Computed values

PET-OMAD-S (machine-learned potential) gives rock-salt LuBi (space group Fm3̄m) (-1.5% uniaxial strain along [001]) a lowest optical phonon at the zone centre (negative if imaginary) of 94.24 cm⁻¹.

MACE-MPA-0 (machine-learned potential) gives Hf2Ni3Si4 (space group P-3m1) a lowest optical phonon at the zone centre (negative if imaginary) of 46.89 cm⁻¹.

PET-MAD-S 1.6 (machine-learned potential) predicts that CuTi4Al5 (space group P4/mmm) has a lowest optical phonon at the zone centre (negative if imaginary) of 81.11 cm⁻¹.

EAM (force field) gives Fe₂Co₇Pt₃ (space group Cm) a lowest optical phonon at the zone centre (negative if imaginary) of 54.88 cm⁻¹.

DFT (PBEsol) gives LiNbPtZn (space group F4̄3m) a lowest optical phonon at the zone centre (negative if imaginary) of 177.0 cm⁻¹ and a birefringence (extraordinary less ordinary index) of 0.000.

DFT (PBEsol) predicts that ordered In₀.₂Ga₀.₄Al₀.₄P (space group I4̄m2) (-4.5% biaxial strain in the (001) plane) has a lowest optical phonon at the zone centre (negative if imaginary) of 57.66 cm⁻¹, a mean electronic relative permittivity of 9.849 and a long-wavelength refractive index (mean over directions) of 3.138.

PET-OMat-S (machine-learned potential) gives CaAuGa₃ (space group I4mm) a lowest optical phonon at the zone centre (negative if imaginary) of 57.13 cm⁻¹.

MACE-MPA-0 (machine-learned potential) gives RuCu4Al2 (space group I4mm) a lowest optical phonon at the zone centre (negative if imaginary) of 61.58 cm⁻¹.

hybrid DFT (HSE06) gives V₄ZnC₂As (space group P6̄m2) a lowest optical phonon at the zone centre (negative if imaginary) of 101.8 cm⁻¹.

MACE-MPA-0 (machine-learned potential) predicts that Sn₅CdSe₆ (space group C2/m) has a lowest optical phonon at the zone centre (negative if imaginary) of 43.55 cm⁻¹.

DFT (PBEsol) gives ordered Cd₀.₅Zn₀.₅Te (space group R3m) (-2% biaxial strain in the (0001) plane) a lowest optical phonon at the zone centre (negative if imaginary) of 32.65 cm⁻¹.

DFT (LDA) predicts that NiAs-type TiSe (space group P63/mmc) has a lowest optical phonon at the zone centre (negative if imaginary) of 179.6 cm⁻¹.

PET-OMat-S (machine-learned potential) predicts that BaSn₃S₄ (space group Cmmm) has a lowest optical phonon at the zone centre (negative if imaginary) of -134.3 cm⁻¹.

hybrid DFT (HSE06) predicts that HgAsP (space group R3m) (remark: doubtful: it relaxed to a cell whose proportions differ from the given one's by over 8%) has a lowest optical phonon at the zone centre (negative if imaginary) of 14.56 cm⁻¹.

DFT (PBEsol) gives Cs2CaZn2S4 (space group C2/m) a lowest optical phonon at the zone centre (negative if imaginary) of 46.66 cm⁻¹.

SevenNet-l3i5 (machine-learned potential) predicts that YIr2P2 (space group P4/nmm) has a lowest optical phonon at the zone centre (negative if imaginary) of 63.68 cm⁻¹.

DFT (r2SCAN) gives CoPd₂ (space group Cmcm) a lowest optical phonon at the zone centre (negative if imaginary) of 116.8 cm⁻¹.

EAM (force field) gives WPt₄Cu₃ (space group I4/mmm) a lowest optical phonon at the zone centre (negative if imaginary) of 77.44 cm⁻¹.

PET-OMat-S (machine-learned potential) gives Ru2CoPt4Cu (space group P4/mmm) a lowest optical phonon at the zone centre (negative if imaginary) of 77.28 cm⁻¹.

rVV10 gives C₂H₁₂F₆N₆Ti (space group C2/m) (at 4 GPa) a lowest optical phonon at the zone centre (negative if imaginary) of 60.65 cm⁻¹.

DFT (PBEsol) predicts that Na2TlPO4 (space group I-42m) has a lowest optical phonon at the zone centre (negative if imaginary) of -26.47 cm⁻¹, a mean electronic relative permittivity of 3.434, a long-wavelength refractive index (mean over directions) of 1.853 and a birefringence (extraordinary less ordinary index) of 0.015.

PET-OMAD-S (machine-learned potential) predicts that ordered Cs₁.₅Rb₀.₂₅K₀.₂₅CuP (space group Cm) has a lowest optical phonon at the zone centre (negative if imaginary) of 28.07 cm⁻¹.

HSE06+D3(BJ) predicts that C₆H₃F₃ (space group C2/c) (at 3 GPa) has a lowest optical phonon at the zone centre (negative if imaginary) of 46.50 cm⁻¹.

MACE-MPA-0+D3(BJ) (machine-learned potential) predicts that LaLuSe3 (space group Pnma) has a lowest optical phonon at the zone centre (negative if imaginary) of 28.75 cm⁻¹.